DFT results

Crystal, Space group, Method, Result
HgNiPaSe3, P-1, r2SCAN+rVV10, shortest Ni–Se bond length 2.38 Å; shortest Pa–Se bond length 2.71 Å; shortest Hg–Se bond length 3.42 Å
orthorhombic RhCoZr2, Pmc21, r2SCAN, shortest Zr–Co bond length 2.51 Å; shortest Zr–Rh bond length 2.65 Å
trigonal MgCa2Cs3Cl9, P-3m1, r2SCAN+rVV10, shortest Mg–Cl bond length 2.50 Å; shortest Ca–Cl bond length 2.68 Å; shortest Cs–Cl bond length 3.71 Å
monoclinic Ag2Ba3Ge4, C2/m, r2SCAN, smallest germanium–germanium separation d_min 2.46 Å; shortest Ag–Ge bond length 2.60 Å; shortest Ba–Ge bond length 3.54 Å
monoclinic SnCrS2, Cm, r2SCAN+rVV10, shortest Cr–S bond length 2.37 Å; shortest Sn–S bond length 2.63 Å
monoclinic AlNi2Ca2, C2/c, r2SCAN, shortest Ni–Al bond length 2.43 Å; shortest Ca–Ni bond length 2.95 Å
orthorhombic In3AgY2, Fmmm, r2SCAN, shortest Ag–In bond length 2.74 Å; shortest Y–In bond length 3.30 Å
Nb5Ir7, Pmm2, r2SCAN, shortest Nb–Ir bond length 2.71 Å; smallest iridium–iridium separation d_min 2.74 Å
hexagonal Pd6Ca2P3, P-62m, r2SCAN, shortest Pd–P bond length 2.37 Å; shortest Ca–Pd bond length 2.90 Å
trigonal Nb5Cs3O14, P31m, r2SCAN, shortest Nb–O bond length 1.74 Å; shortest Cs–O bond length 3.13 Å
monoclinic ZrAg2F6, C2/c, r2SCAN, shortest Zr–F bond length 2.06 Å; shortest Ag–F bond length 2.41 Å
orthorhombic Zn2Au2PdLa, Cmmm, r2SCAN, smallest zinc–zinc separation d_min 2.68 Å; shortest Au–Zn bond length 2.69 Å; shortest Pd–Zn bond length 2.77 Å; shortest La–Au bond length 3.14 Å
monoclinic VRb2SeS2, C2/m, r2SCAN+rVV10, shortest V–S bond length 2.15 Å; shortest V–Se bond length 2.28 Å; shortest Rb–S bond length 3.28 Å
KAmHfZrO6, Cm, r2SCAN, shortest Zr–O bond length 1.99 Å; shortest Hf–O bond length 2.03 Å; shortest Am–O bond length 2.33 Å; shortest K–O bond length 2.71 Å
tetragonal InCo5Mg2B2, P4/mbm, r2SCAN, shortest Co–B bond length 2.01 Å; shortest Mg–B bond length 2.57 Å; shortest Co–In bond length 2.60 Å
orthorhombic Al5Ir3La, Pnma, r2SCAN, shortest Ir–Al bond length 2.43 Å; shortest La–Al bond length 3.16 Å
UPu2S6, Immm, r2SCAN, shortest U–S bond length 2.78 Å; shortest Pu–S bond length 2.80 Å
orthorhombic Ir2Fe3Y2B4, Fmmm, r2SCAN, shortest Fe–B bond length 2.00 Å; shortest Ir–B bond length 2.21 Å; shortest Y–B bond length 2.78 Å
tetragonal InYLa2N, P4/mmm, r2SCAN+rVV10, shortest Y–N bond length 2.42 Å; shortest La–N bond length 2.56 Å; shortest La–In bond length 3.52 Å
rhombohedral TmRbS2, R-3m, r2SCAN+rVV10, shortest Tm–S bond length 2.72 Å; shortest Rb–S bond length 3.28 Å
triclinic Cu2Mn3TiP6O24, P1, r2SCAN+U, shortest P–O bond length 1.49 Å; shortest Mn–O bond length 1.83 Å; shortest Ti–O bond length 1.85 Å; shortest Cu–O bond length 1.94 Å
orthorhombic RhZr2Si, Amm2, r2SCAN, shortest Rh–Si bond length 2.55 Å; shortest Zr–Si bond length 2.76 Å; shortest Zr–Rh bond length 2.77 Å
orthorhombic PtNi5Ti2, Pbam, r2SCAN, shortest Ti–Ni bond length 2.48 Å; smallest nickel–nickel separation d_min 2.53 Å; shortest Ni–Pt bond length 2.58 Å
orthorhombic TiHfCuS4, Imma, r2SCAN, shortest Cu–S bond length 2.27 Å; shortest Ti–S bond length 2.48 Å; shortest Hf–S bond length 2.54 Å